{"formula": "MnS2 (manganese disulphide)", "case": "isolated sheet", "xc": "r²SCAN+rVV10", "ionization potential [eV]": 5.99}